rhombohedral NdHI₂ in R3m, rhombohedral, constrained to the LaHI₂ lattice by HSE06+D3(BJ) -> maximum local spin moment 2.848 Bohr magnetons